{"formula": "substitutional palladium on an tantalum site in a-Ir45Ta55", "case": "mean over sites", "xc": "PBEsol on r2SCAN geometries", "remark": "the same calculation in r2SCAN missed its lab check; a learned potential made the glass; only 1 site gave a value; sites were chosen for an easy hop of the host's atom", "vacancy-hop activation energy relative to Ta self-diffusion (migration barrier difference minus binding energy) [eV]": 0.00}
{"formula": "substitutional antimony on an tantalum site in a-Ta4N5", "case": "mean over sites", "xc": "RPBE on r2SCAN geometries", "remark": "not checked against measurements; a learned potential made the glass; some hops differ from the host atom's; other atoms move most in some hops; some hops don't start from their lowest state; sites were chosen for an easy hop of the host's atom", "vacancy-hop activation energy relative to Ta self-diffusion (migration barrier difference minus binding energy) [eV]": -0.43}
{"formula": "Sb on Ta's site in amorphous Ir45Ta55", "case": "mean over sites", "xc": "PBEsol on r2SCAN geometries", "remark": "the same calculation in r2SCAN missed its lab check; a learned potential made the glass; only 2 sites gave a value; sites were chosen for an easy hop of the host's atom", "vacancy-hop activation energy relative to Ta self-diffusion (migration barrier difference minus binding energy) [eV]": -0.87}